Calculated properties

formula; symmetry; case; functional; distance from the Cr atom to its nearest neighbour, Ge (charge +2) [Å]; distance from the Cr atom to its nearest neighbour, Se (charge +1) [Å]; distance from the Cr atom to its nearest neighbour, Se (charge 0) [Å]
alpha-GeSe; Pnma; interstitial Cr; DD-RSH-CAM; 2.51; 2.53; 2.41